Simulation summary

Q: What does harmonic transition-state theory on optB88-vdW//rev-vdW-DF2 give for the reaction Ru(acac)2(CO)2* → Ru(CH3C(O)CC(CH3)O)(acac)(CO)2* + H* on Al-terminated RuAl(100) precovered with 11.2 H per nm² (1.61 nm² cell, acac: acetylacetonate) (remark: the same calculation in rev-vdW-DF2 missed its lab check on clean surfaces' barriers; the barrier may be far too high, as the path may not begin at the reactant's lowest pose; may be too fast, as any rise to the separated fragments isn't counted)?
A: The log10 of the forward rate constant in s⁻¹ (200 °C) is -8.4, the log10 of the forward rate constant in s⁻¹ (300 °C) is -4.6 and the log10 of the forward rate constant in s⁻¹ (400 °C) is -1.9.

Q: What does rev-vdW-DF2//r²SCAN+rVV10 give for the etch step SF4(g) → F (on 2 Sr) + F (on 3 Sr and 1 Ti) + SF2 (on 2 O and 2 Sr), with the surface's Ti-O, Sr-O and Sr-O parted (SF4 breaking its S-F bond) on bare tetragonal SrTiO3(001), SrO-ended (1.21 nm² cell) (remark: not checked against measurements; the path starts from an adduct; the saddle covers only a later part of the step; the saddle covers only part of the step)?
A: The reverse barrier is 1.93 eV.

Q: What does LC-ωPBE-D3(BJ)/SMD//B3LYP-D4 give for the acid-hydrolytic rupture of the Si–N linkage of Si(NH2)3-NH2 (a molecular model of silicon nitride) by H3O⁺ in aqueous media (no explicit water beyond the model, etchant concentration 1 mol·L⁻¹, associative mechanism) (remark: this method missed its lab check; the change with temperature is unreliable; with so few waters the barrier may be far off; ωB97M-V's Si-N barriers are far below those from measured etch rates)?
A: The log10 of the Eyring rate per bond in s⁻¹ (80 °C, 1 mol/L of etchant) is 3.7 and the log10 of the Eyring rate per bond in s⁻¹ (160 °C, 1 mol/L of etchant) is 5.1.

Q: What does r²SCAN+rVV10//rev-vdW-DF2 give for the reaction Si2H6* → 2 SiH3* on Co/Si-terminated CoSi(100) precovered with 1.9 (EtCp) per nm² (supercell area of 1.56 nm²) (remark: the same calculation in rev-vdW-DF2 missed its lab check on clean surfaces' barriers; the barrier may be too high, as the path starts above the reactants' lowest state; a lower path, on which other bonds change too, may exist; the slab's lower magnetic state isn't used)?
A: The reverse activation barrier from the separately adsorbed products is 1.85 eV and the energy of the transition state relative to the gas-phase reactant is -1.31 eV.

Task: estimate the r²SCAN+rVV10//rev-vdW-DF2 result for adsorbed HCO on Me-amd-precovered (2.5 nm⁻²) Ir(111) (1.61 nm² cell, Me-amd: N,N'-dimethylacetamidinate) (remark: the same calculation in rev-vdW-DF2 missed its lab check on clean surfaces).
Answer: formation energy (against CH4(g), H2O(g) and H2(g)) 1.22 eV

Q: What does HSE06 give for a W–La defect pair (W_Hf–La_Hf) in monoclinic hafnium oxide (charge -2, spin 3/2, about C1 symmetry, nucleus: Hf with 7 O at 2.04 to 2.23 Å, 3.35 Å from the atom with the most spin)?
A: The net spin on the atom (in its Voronoi cell) is 0.007 electrons and the net d spin on the atom (in its PAW sphere) is 0.005 electrons.

Task: estimate the transition-state theory with Eckart tunneling on PBE0-D3(BJ)//ωB97X-D3(BJ) result for the protonolysis reaction Si(CH3)3(OH)(g) + H2O(g) → Si(CH3)2(OH)2(g) + CH4(g) (remark: the same calculation in ωB97M-V missed its lab check on rates).
Answer: log10 of the rate constant in cm³ molecule⁻¹ s⁻¹ (100 °C, high-pressure limit) -38.1, log10 of the rate constant in cm³ molecule⁻¹ s⁻¹ (200 °C, high-pressure limit) -33.3, log10 of the rate constant in cm³ molecule⁻¹ s⁻¹ (300 °C, high-pressure limit) -30.0 and log10 of the rate constant in cm³ molecule⁻¹ s⁻¹ (400 °C, high-pressure limit) -27.7

Q: What does TASK on r²SCAN geometries give for MgZnO2 (Pmc21) with Sn on 3.12% of the Mg sites (6.6×10²⁰ cm⁻³) (ordered alloy, periodic array of neutral dopants, at the undoped r2SCAN lattice, no spin-orbit coupling) (remark: not checked against measurements; other states lie between the host-like edges)?
A: The calculated change in the band gap on doping (between the host-like band edges) is 0.200 eV.

Task: estimate the DD-PBE0 on HSE06 geometries result for a Mn–As defect pair (Mn_Ga–As_N) in wurtzite gallium nitride in P6_3mc, #186 (net charge 0, S = 2 spin state, roughly trigonal (C_3v)).
Answer: net spin on all the As atoms -0.17 electrons, net spin on all the Ga atoms 0.09 electrons, net spin on all the Mn atoms 3.88 electrons and net spin on all the N atoms 0.21 electrons

Task: estimate the HSE06 result for Mg-site C in Zn7MgSe8 in F-43m, #216 (atomically ordered alloy).
Answer: distance from the C atom to its nearest neighbour, Se (charge +2) 2.04 Å, displacement of the C atom from the lattice site (charge +2) 0.01 Å, distance from the C atom to its nearest neighbour, Se (charge +1) 1.95 Å, displacement of the C atom from the lattice site (charge +1) 0.53 Å, distance from the C atom to its nearest neighbour, Se (charge 0) 2.21 Å and displacement of the C atom from the lattice site (charge 0) 0.02 Å

Task: estimate the ωB97X-D3(BJ) result for gaseous Pt(CO)2(NMe3)⁻ (doublet, in loosely held pieces, anion of: dicarbonyl(trimethylamine)platinum).
Answer: shortest Pt-C distance 1.889 Å and Pt-N distance 4.354 Å

Q: What does ωB97M-V/SMD//B3LYP-D4 give for wet-etch acid hydrolysis of the Si-C bond of SiF3-CH2Cl by H3O⁺ in water (cluster model of a low-κ film as made or after plasma) (1 M etchant, 3 more waters treated explicitly, associative channel) (remark: this method missed its lab check; probably too high, as the hydronium must stay beside the bond)?
A: The electronic energy of the reactant complex relative to the separated reactants is -19.1 kJ/mol, the electronic energy of the first transition state relative to the separated reactants (Si-O forms and H transfer) is 14.5 kJ/mol, the electronic energy of the intermediate relative to the separated reactants (adduct) is -9.6 kJ/mol, the electronic energy of the second transition state relative to the separated reactants (Si-O forms, Si-C breaks and H transfer) is 115.9 kJ/mol and the electronic energy of the product complex relative to the separated reactants is -109.7 kJ/mol.